First-principles data

Y4Fe3B6 (space group C2/m) by r2SCAN => max. atomic-sphere spin moment ms 3.02 μB
CuSO4·H2O (space group P-1) by r²SCAN+U => TN 3.6 K, mean-field ordering temperature 11 K, θCW -1.5 K, magnon bandwidth 6.8 meV, maximum magnon propagation speed 1.1 km s⁻¹, spin-wave velocity along the slowest direction 0.30 km s⁻¹